At the RPBE level, sulfur interstitial impurity at the Σ75 asymmetric boundary in bcc molybdenum ((3 -4 0)/(2 -11 10), 52.2° misorientation) (rank 13 among 93 sites, lowest MLIP energy first, solute density 0.67 nm⁻²) (remark: not checked against measurements) shows a segregation energy E_seg, referenced to the lowest-energy site in bulk Mo (negative means segregation is favorable) of -1.78 eV.